Calculated properties

(10-10) face of AlN whose topmost Al atoms each carry one NH2 and whose topmost N atoms each carry one H, band of the antisymmetric N-C stretch of CH3 bonded to N (the higher in wavenumber of 2 such; 2 modes per cell) at the reacting site after the step N-H* + Hf(NMe2)4 → N-Hf(NMe2)3* + HNMe2, supercell cross-section 0.9 nm²
functional: rev-vdW-DF2
remark: not checked against measurements; the product may have lower forms
infrared intensity (per cell, field normal to the surface): 17 km/mol

H2PO4⁻-induced cleavage of the Sn-O bond in the Sn(CH3)(OH)2-OSn(OH)2CH3 cluster model of a tin-oxo resist, in aqueous solution, microsolvated by 3 extra waters, 1 mol/L etchant, metal binds the entering ligand first
functional: ωB97M-V/SMD//B3LYP-D4
remark: this method missed its lab check; no saddle was found, so a constrained structure stands in for it; includes the metal's uptake of water; the metal may hold too few waters; forms with a further bridge, which can be much lower, were left out
electronic energy of the third transition state relative to the separated reactants (Sn-O forms and Sn-O breaks): -88.7 kJ/mol

gas-phase oxidative-addition pathway from Ru(CH2CHCHCH2)(CO)2 + GeH4 to RuH(CH2CHCHCH2)(GeH3)(CO)2
functional: PBE0-D3(BJ) on a saddle from the learned potential OrbMol-v2
remark: not checked against measurements; DFT didn't confirm this saddle
transition-state electronic energy relative to the separated reactants (singlet path): 41.4 kJ/mol

Y on B's site in free-standing monolayer h-BN
functional: rev-vdW-DF2
remark: the electrons may not be bound; such values missed their lab check
transition level above valence band (0/-1): 3.99 eV
transition level relative to the vacuum level (0/-1): -1.99 eV

TaN (tantalum(III) nitride) (space group P-62m), bismuth atom occupying a tantalum lattice site (Bi_{Ta}), lowest-energy inequivalent site
functional: PBEsol on r²SCAN geometries
remark: not checked against measurements; may not be converged with the cell's size
solution energy (against bulk Bi and bulk Ta): 5.03 eV

W(CO)6(g) + 18 H2(g) → W(s) + 6 CH4(g) + 6 H2O(g)
functional: ωB97M(2) with measured sublimation enthalpies
remark: the same calculation in ωB97M-V missed its lab check
reaction enthalpy at 298 K: -9.68 eV

missing O atom with N added, near the boundary of amorphous HfO2 on amorphous SiO2, 2.0 Å deep in a-HfO2, measured from interface 1
functional: HISS
remark: one site in one model; not checked against measurements
binding energy (positive if bound) relative to a free N atom (charge 0 before and after): 6.10 eV
binding energy (positive if bound) relative to a free N atom (charge -1 before and after): 9.69 eV
binding energy (positive if bound) relative to a free N atom (Fermi level at the CBM of amorphous HfO2): 8.87 eV

Cu(100) (clean surface), Cl atom (bonded to 4 Cu of the surface) of reacted SiHCl3 (split into Cl2HSi (on Cu) and Cl (on Cu)), surface coverage 0.99 nm⁻²
functional: r²SCAN+rVV10
remark: other products may be lower
shortest bond length Cl-Cu (to the surface): 2.40 Å
longest bond length Cl-Cu (to the surface): 2.52 Å
height above the adsorbate-free surface's top heavy atom: 1.7 Å

clean GaN:Mg (10-10) (one Mg on the closest like outermost-layer site not bonded to the site of interest), reaction NH3(g) → NH2* + H* (dissociative adsorption; NH2 goes to the Ga atom and H to the N atom) at two bonded surface atoms (bare Ga and bare N), periodic surface cell, 1.32 nm²
functional: rev-vdW-DF2//r²SCAN+rVV10
remark: not checked against measurements; the adsorbed state is at another site
adsorption energy before reaction (negative if bound): -1.46 eV

ordered inverse spinel dizinc stannate (space group P4_122), lithium atom occupying a zinc lattice site (Li_{Zn}), Wyckoff 4a site with 6 O neighbours, mean distance 2.12 Å, under the most favourable growth conditions, Δμ_Li = -2.93 eV and Δμ_Zn = -2.18 eV relative to the elemental phases
functional: r²SCAN with HSE06 band edges + a polaron self-interaction correction
remark: not checked against measurements
formation energy with Fermi level at valence band top (charge 0): 1.81 eV

bare InAs(111)B surface in its (2×2) phase, reaction Ga(C2H5)3(g) → Ga(C2H5)2* + C2H5* (dissociative adsorption) at two atoms of one trimer (bare As and bare As), periodic surface cell, 1.92 nm²
functional: r²SCAN+rVV10
remark: this method missed its lab check on barriers
activation barrier (from the adsorbed state): 1.38 eV
transition-state energy (relative to the separated reactants): 0.48 eV
overall barrier (largest rise from any state to a later one): 1.38 eV

silicon (100)-(2×1) surface with one OH group and one hydrogen atom per dimer and the groups lined up on one side of the row, band of the rock of CH2 bonded to C and N (mixed with the rock of CH3 bonded to C; the lower in wavenumber of 2 such; 3 modes per cell) at the reacting site after the step O-H* + Hf(NEtMe)4 → O-Hf(NEtMe)3* + HNEtMe, supercell cross-section 1.2 nm²
functional: PBEsol
remark: not checked against measurements; the product may have lower forms
infrared intensity (per cell, field normal to the surface): 2.3 km/mol

amorphous In-Zn oxide (In:Zn = 1:1), O atom (neighbours Zn at 1.92 Å (which has 4 O), In at 2.08 Å (5 O), In at 2.10 Å (6 O), Zn at 2.41 Å (5 O)), defect-free, quenched sample 6, rearranged to a lower form, 1 eV broadening, energy scale calibrated to ZnO's measured peak
functional: r²SCAN with half a core hole
remark: not checked against measurements; a learned potential made the glass
peak cross-section of the O K-edge absorption (1st of 3 peaks): 1.14 Mb
peak cross-section of the O K-edge absorption (2nd of 3 peaks): 0.77 Mb
peak cross-section of the O K-edge absorption (3rd of 3 peaks): 0.46 Mb

an extra In atom in amorphous Y2O3, charge +2, Fermi level at mid-gap, mean over cells' lowest sites
functional: r2SCAN
remark: not checked against measurements; a learned potential made the glass; the glass settled further in some cells
solution energy (against bulk In): 1.14 eV
solution energy (against a free In atom): -1.25 eV

amorphous In-Zn oxide (In:Zn = 1:3), Zn atom (bonded to 4 O; 3.40 Å from the defect) at an O vacancy holding one H (charge -1; as H on metal; the missing O was bonded to 1 In and 3 Zn; nearest metals Zn at 1.5 Å, Zn at 1.9 Å, In at 2.2 Å, Zn at 2.7 Å and Zn at 2.9 Å)
functional: HSE06 on r²SCAN geometries
remark: such values missed their lab check; a learned potential made the glass; it may ionize in a larger cell; metals trap two of the electrons, and in HSE06 such forms are almost never as stable as charge +1
quadrupole coupling C_Q of ⁶⁷Zn: -16.3 MHz

aqueous conversion of [Hf(C6H5O)(OH)(H2O)6]²⁺ (dodecahedral, singlet, ligand bound by 1 phenolic O) to [Hf(C6H5O)(OH)(H2O)5]²⁺ (pentagonal bipyramidal, singlet, ligand bound by 1 phenolic O), balanced by liquid water; ligand, in any protonation state: phenolate
functional: ωB97M-V/SMD//B3LYP-D4 with no outer waters
remark: not checked against measurements
standard Gibbs energy change at 25 °C: 9.7 kJ/mol